Computed values

1. wurtzite AlN with 16.7% Mg and 16.7% Hf on the cation sublattice, (0001) growth plane, +1% biaxial strain, disorder represented by a single quasi-random Al32Mg8Hf8N48 supercell: DFT-PBEsol (remark: the same calculation in r2SCAN+rVV10 missed its lab check) electromechanical coupling kt² 26.9 %
2. Ni_4 on clean NiAl(110), unreacted with the surface: RPBE (remark: the same calculation in r2SCAN+rVV10 missed its lab check; a larger cell may hold a lower, longer shape) energy of the heaped or upright form less the flat-lying form 0.57 eV
3. aluminum-doped R3m InGaZnO4 with a dopant concentration of 3.1×10²¹ cm⁻³ (25% of the indium sites), layered Ga/Zn ordering, periodically repeated neutral impurities, r2SCAN lattice of the pure host crystal, spin-orbit coupling not included: TASK on r²SCAN geometries (remark: not checked against measurements) number of free carriers per dopant in the host's bands 0.00
4. otherwise H-covered Ge(001)-2×1, reaction C2H2(g) → C2H2* (addition to dangling bonds; one C atom bonds to each site) at the two atoms of one dimer (bare Ge and bare Ge), 2.56 nm² cell: r²SCAN+rVV10 length of the new C-Ge bond in the product (shorter of two) 1.98 Å, length of the new C-Ge bond in the product (longer of two) 1.98 Å
5. AlF3/α-AlF3(01-12) with one AlF3 unit added, ligand transfer F* + HCOOH → HCOO* + HF, which hands HCOO to the added Al atom (originally bonded to 5 F), simulation cell with a 1.92 nm² cross-section parallel to the surface: transition-state theory on rev-vdW-DF2//r²SCAN+rVV10 (remark: r2SCAN+rVV10 missed its lab check on barriers; a higher saddle may lie on the way; a lower path may exist; the barrier may be largely the molecule's release from another site; the products lie above the transition state) log10 of the rate constant of crossing the barrier in s⁻¹ (from the adsorbed state, 150 °C) -10.0, log10 of the rate constant of crossing the barrier in s⁻¹ (from the adsorbed state, 250 °C) -5.4, log10 of the rate constant of crossing the barrier in s⁻¹ (from the adsorbed state, 350 °C) -2.4
6. the bcc W(001) / 8.3 F atoms per nm² / bcc W(001) junction, listed from the bottom up, close-packed rows parallel: RPBE (remark: the same calculation in r2SCAN missed its lab check; an idealized interface) work of separation (at the weakest cut) 1.87 J/m²
7. Al5W (P6322), W randomly substituted for Al, concentration 8% on the aluminum sublattice, 6.2 per 100 sites overall, frozen ions, orientationally averaged: LDA + Kubo-Greenwood on PBEsol geometries (remark: not checked against measurements) residual resistivity 239 μΩ cm, residual resistivity per defect concentration 38 μΩ cm per % of sites
8. AlN, B_{Al}–V_{Al} center, charge 0, spin 3/2, about C1 symmetry, nucleus: Al with 4 N at 1.87 to 1.93 Å, 1.93 Å from the atom with the most spin: PBEsol on HSE06 geometries (remark: the isotropic part lacks core polarization) isotropic ²⁷Al hyperfine coupling a -7.65 MHz, axial ²⁷Al hyperfine coupling b (A∥ = a + 2b) 0.20 MHz
9. bare Mo(110) versus amorphous Si3N4 with 4.3 NH2 and 4.3 NH per nm², initial uptake of bis(acetylacetonato)dioxomolybdenum after the inhibitor bis(dimethylamino)dimethylsilane (100 Pa; a full layer wherever it stays), precursor partial pressure 10 Pa: transition-state theory on optB88-vdW//r²SCAN+rVV10 (no better than guessing on published processes) (remark: r2SCAN+rVV10 missed its lab check on sticking probabilities; first steps on ideal surfaces, not a film's selectivity; one patch of a glass that a learned potential made; the limits are for a further step that takes 1 s or no time; the slab has a lower form; this approach missed its lab check on selectivity; uptake on Mo(110) may be too high; uptake on Si3N4 may be too low) lower limit of log10 of the uptake rate on Mo(110) over that on Si3N4 (150 °C) -3.7, upper limit of log10 of the uptake rate on Mo(110) over that on Si3N4 (150 °C) 0.1
10. β-Si3N4(0001) with mixed OH/NH termination (6.0 and 6.0 groups per nm², respectively), reaction O-H* + Ru(acac)2(CO)2 → O-Ru(acac)(CO)2* + Hacac (Ru(acac)2(CO)2 = bis(acetylacetonato)dicarbonylruthenium), cell footprint 1.50 nm²: HSE06-D3(BJ)//r²SCAN+rVV10 (remark: not checked against measurements; the slab has a lower form) reaction energy (from the separated reactants to the adsorbed products) -0.16 eV, reaction energy (from the separated reactants to the separated products) 0.63 eV, reaction energy (from the separated reactants to the separated products, with the surface annealed) 0.42 eV, desorption energy of the gaseous product 0.78 eV
11. Ir (Fm-3m), off-center substitutional H at the Ir site: DFT-r2SCAN relaxation volume (216-site supercell) -3.8 Å³, distance from the defect atom to the nearest Ir atom 1.84 Å, displacement of the H defect atom from the center of its site 1.27 Å, Bader charge of the H defect atom -0.07 e
12. Si32C16O48H32 model of organosilicate glass (SiCOH) in which one bridge in four is CH2, one HCl molecule: PBE0-D3(BJ) on r²SCAN+rVV10 geometries (remark: not checked against measurements; the glass is a bond-switching model) solution energy at the lowest site (from the free gas, negative if bound, median over 5 cells) -0.49 eV
13. a 7-layer stack of BN in Ab Bc Ca Ab Bc Ca Ab stacking, sites lettered from the bottom, anions in capitals: DFT (LDA) (remark: not checked against measurements; the LDA lacks long-range dispersion) interlayer binding energy (per interface) 10.26 meV/Å²
14. Mo(110), with half a layer of O in threefold hollows (2×1), N atom (in C6H18HfN3; bonded to 2 C and Hf; one of 2 alike) of reacted Hf(NMe2)4 (split into C6H18HfN3 (on Mo and O) and C2H6N (on Mo)), coverage 0.89 per nm²: r²SCAN+rVV10 (remark: other products may be lower) bond length N-C 1.45 Å, bond length N-Hf 2.04 Å, height above the adsorbate-free surface's top heavy atom 3.1 Å
15. Hf0.5Zr0.5O2 in the tetragonal P42/nmc structure with Gd replacing 6.25% of the cations, charge-balanced by vacancies on 1.56% of the O sites, Hf15Zr15Gd2O63 SQS supercell, one configuration, matched to the polar phase's (111) plane at +1% biaxial strain, own lowest-energy orientation: DFT-r2SCAN (remark: not checked against measurements; the tetragonal cell is distorted, and is tetragonal only on average) mean optical permittivity 4.80
16. an isolated pair of neutral Ti and Pt atoms, lowest electronic state found, relative to the separate atoms: scalar-relativistic MP2 (remark: not checked against measurements) interaction energy (0.35 Å apart) 6434.5 eV, interaction energy (0.4 Å apart) 4400.0 eV, interaction energy (0.45 Å apart) 3087.5 eV, interaction energy (0.5 Å apart) 2227.8 eV, interaction energy (0.6 Å apart) 1231.4 eV, interaction energy (0.7 Å apart) 693.9 eV
17. a-In–Ga–Zn–O with cation ratio In:Ga:Zn = 2:1:1, O atom (bonded to 2 In, 1 Ga and 1 Zn; 3.66 Å from the defect) at an O vacancy holding two H (charge +2; as one H on metal and a hydroxyl; the missing O was bonded to 3 In and 1 Zn; nearest metals Zn at 1.8 Å, In at 2.1 Å, In at 2.4 Å, In at 2.4 Å and Ga at 3.8 Å): DFT-r2SCAN (remark: not checked against measurements; a learned potential made the glass; without the cell's charged background, about 0.2 eV higher per unit of positive charge; with the core hole its sign may differ) initial-state O 1s binding-energy shift (relative to its element's mean in the defect-free film) 0.75 eV, initial-state O 1s binding-energy shift (relative to the same atom without the defect) 0.15 eV
18. α-cristobalite SiO2(101) with 4.9 Q³ silanols/nm², surface O atom (bonded to H and Si, and to Hf of the adsorbate; donating an H bond to Br; 0.3 Å below the adsorbate-free surface's top heavy atom) beside intact adsorbed HfBr4, surface coverage 0.61 nm⁻²: PBEsol ΔSCF on r²SCAN+rVV10 geometries (remark: its lab check passed, but had no case like this) core-level O 1s binding energy (from the vacuum level of the adsorbate-free surface, calibrated to one measured line) 538.88 eV, core-level O 1s binding-energy shift (relative to the substrate's own line) 0.93 eV
19. amorphous In-Ga-Zn oxide (In:Ga:Zn = 10:1:1), Ga atom (bonded to 4 O at 1.79 to 1.87 Å), defect-free, quenched sample 2: HSE06 on r²SCAN geometries (remark: such values missed their lab check; a learned potential made the glass) quadrupole coupling C_Q of ⁷¹Ga -15.4 MHz
20. V_O defect in amorphous InGaZnO4 generated with a cooling rate of 270 K/ps, mean for O sites with a first coordination shell of 1 In, 1 Ga and 1 Zn: DFT-r2SCAN (remark: a learned potential made the glass; not checked against measurements) energy relative to the average O site (charge +2) 0.02 eV
21. hydroxylated α-Al2O3(0001) (15.3 bridging OH/nm²), C atom (in C9H21O3Ti; bonded to H, O and 2 C; one of 3 alike) of the adsorbed product of the step O-H* + Ti(OiPr)4 → O-Ti(OiPr)3* + iPrOH, surface coverage 0.73 nm⁻²: PBEsol ΔSCF on r²SCAN+rVV10 geometries (remark: not checked against measurements; the product may have lower forms) core-level C 1s binding-energy shift (relative to C bonded to H, O and 2 C in gaseous Ti(OiPr)4) -1.58 eV
22. aqueous cleavage of the Si-N bond of Si(SiH3)(NH2)2-NHSiH3 (a cluster model of silicon-rich nitride) by H3PO4, extra explicit waters: 3, etchant: 1 M, mechanism: associative: ωB97M-V/SMD//B3LYP-D4 (remark: this method missed its lab check; no saddle was found, so a constrained structure stands in for it) electronic energy of the first transition state relative to the separated reactants (Si-O forms and H transfer) -45.8 kJ/mol, electronic energy of the fourth transition state relative to the separated reactants (Si-N breaks) -95.8 kJ/mol
23. rutile TiO2 with 1 Al for Ti and 1 interstitial H in 8 formula units, lowest arrangement found, (101) film clamped to the lattice of MoO2, space group P1, the ideal rutile cell's axes: PBEsol on r²SCAN+rVV10 geometries (remark: not checked against measurements; for one orientation of the dopants) mean Born effective charge of Al along a 3.42 e, mean Born effective charge of Al along b 3.64 e, mean Born effective charge of Al along c 3.95 e, mean Born effective charge of Ti along a 5.09 e, mean Born effective charge of Ti along b 5.19 e, mean Born effective charge of Ti along c 6.80 e
24. Zr-doped wurtzite Al0.75Sc0.25N with Zr on 12.5% of cation sites and charge-compensating vacancies on 4.17% of cation sites, zero external stress, random alloy modelled by one Al28Sc12Zr6N48 SQS, no domain walls: DFT-r2SCAN (remark: the same calculation in r2SCAN+rVV10 missed its lab check) piezoelectric constant d33 24.5 pm/V, piezoelectric constant d31 -8.1 pm/V, piezoelectric constant d15 -1.5 pm/V, piezoelectric constant d33,f of a clamped film (along c) 14.52 pm/V
25. zinc-blende Ge0.5Si0.5, Ni_{Ge} center, ordered model, charge q = 0: r²SCAN + T-matrix and Boltzmann transport (remark: this method missed its lab check; rough, as its electronic state depends on the k-points; the real, disordered material conducts heat much less well) threshold defect concentration (lowering the lattice thermal conductivity at 300 K by 10%) 3.9e+17 cm⁻³, threshold defect concentration (lowering the lattice thermal conductivity at 300 K by 50%) 1.1e+19 cm⁻³
26. interstitial C at the (113) twin boundary in C54 TiSi2, area per solute 0.72 nm², axis convention a < b < c: DFT-r2SCAN (remark: not checked against measurements; the fracture surfaces are metastable) Rice-Wang change in the work of separation per solute atom (negative if embrittling) (solute at its most stable site on either fracture surface) -0.35 eV, change in the work of separation per area (solute at its most stable site on either fracture surface) -0.08 J/m², free-surface segregation energy from an interstitial site in bulk TiSi2 (negative if bound) (solute at its most stable site on either fracture surface) -2.17 eV
27. wurtzite-structure AlN with 41.7% of its cation sites occupied by Sc, (0001) growth plane, +3% biaxial strain, disorder represented by a single quasi-random Al28Sc20N48 supercell: HSE06 on r²SCAN+rVV10 geometries (remark: this method missed its lab check) computed band gap (counting any defect levels) 3.25 eV
28. MoSi2 deposition via MoO2Cl2(g) + 2 SiCl4(g) + 7 H2(g) → MoSi2(s) + 10 HCl(g) + 2 H2O(g): rev-vdW-DF2 (remark: this method missed its lab check, putting depositions too far uphill) electronic reaction energy 5.01 eV, reaction free energy with each gas at 1 bar (200 °C) 3.69 eV, reaction free energy with each gas at 1 bar (300 °C) 3.33 eV, reaction free energy with each gas at 1 bar (400 °C) 2.99 eV
29. a-In–Ga–Zn–O with cation ratio In:Ga:Zn = 3:2:1, In atom (with a share of the trapped electrons; neighbours O at 2.11, 2.12, 2.23 and 2.63 Å; nearest metal In at 2.86 Å; 2.5 Å from the defect) at an O vacancy holding one H (charge -1; as H on metal; the missing O was bonded to 2 In and 1 Zn; nearest metals In at 2.0 Å, Zn at 2.3 Å, In at 2.5 Å, Ga at 2.8 Å and Ga at 3.4 Å): LAK ΔSCF on r²SCAN geometries (remark: not checked against measurements; a learned potential made the glass; it may ionize in a larger cell; metals trap two of the electrons, and in HSE06 such forms are almost never as stable as charge +1; without the cell's charged background, about 0.2 eV higher per unit of positive charge) core-level In 3d binding-energy shift (relative to its element's mean in the defect-free film) -0.66 eV
30. gaseous Hf(NMe2)2, name: bis(dimethylamido)hafnium: ωB97X-D3(BJ) zero-point energy 4.443 eV
31. m-HfO2, Se_{O} center, charge +2, on the O site with 3 Hf at 2.04 to 2.14 Å, atom: Hf with 6 O at 2.03 to 2.22 Å and 1 Se at 2.63 Å, 2.3 Å from the defect: PBEsol ΔSCF on r²SCAN geometries (remark: such values missed their lab check, which had only other elements; the frozen core may make Hf's shifts 10 to 20% too large) core-level Hf 4f binding-energy shift (relative to the perfect crystal) 0.33 eV
32. dimer-reconstructed Si(100)-(2×1) surface with each dimer atom capped by one H, etch step (*Si)2(*SiH)SiH + HBr(g) → (*Si)(*SiH)SiHBr + *SiH (HBr breaking the Si-Si back bond), simulation cell with a 1.18 nm² cross-section parallel to the surface: rev-vdW-DF2//r²SCAN+rVV10 (remark: not checked against measurements) adsorption energy before reaction (negative if bound) -0.17 eV, reaction energy (from the separated reactants to the product) -0.23 eV